{"formula": "Co2PdPtMn8", "sg": "C2/m, monoclinic", "case": "same cell size and shape as Co2PdPtNi8", "xc": "optPBE-vdW", "remark": "doubtful: the run may have ended in a false, metastable or unconverged electronic or spin state", "D(E) averaged from about 0.4 eV below to about 0.4 eV above EF [states/eV per atom]": 1.546, "spin polarization near EF [%]": 3.86, "highest spin magnetic moment among all atomic sites [μB]": 0.414}
{"formula": "RbK4LiAs2", "sg": "R-3m", "xc": "AM05", "theoretical direct band gap [eV]": 0.639}
{"formula": "La3Cu7Pd2", "sg": "R-3m, rhombohedral", "xc": "HSE06", "atomic volume [A^3/atom]": 17.9}
{"formula": "ordered HgSe0.25S0.75", "sg": "Cmmm, orthorhombic", "xc": "PBEsol", "D(E) averaged from about 0.2 eV below to about 0.2 eV above EF [states/eV per atom]": 0.458}